Fm-3m Ag(110) on top of R-3m KLaS2(10-14), coincidence cell 3 / r2SCAN+rVV10 with HSE06 band edges (remark: this method failed a lab check: a barrier's change between two metals on one substrate) / n-SBH: 0.857 eV / p-SBH: 2.59 eV
Fm-3m Au(111) on Pca21 HfO2(110), fit 3 / r2SCAN+rVV10 with HSE06 band edges (remark: this method failed a lab check: a barrier's change between two metals on one substrate) / n-SBH: 3.04 eV / p-SBH: 3.00 eV [experiment: Au on HfO2: Schottky barrier for electrons = 3.7 eV (film, internal photoemission)]
Fm-3m Ir(111) on top of Fm-3m Cs2ZrCl6(111) / r2SCAN+rVV10 with HSE06 band edges (remark: this method failed a lab check: a barrier's change between two metals on one substrate) / n-SBH: 1.52 eV / p-SBH: 3.41 eV
P63/mmc C(0001) on top of P21/c Ba2TiO4(001) / r2SCAN+rVV10 with HSE06 band edges (remark: this method failed a lab check: a barrier's change between two metals on one substrate) / n-SBH: 4.71 eV / p-SBH: 1.06 eV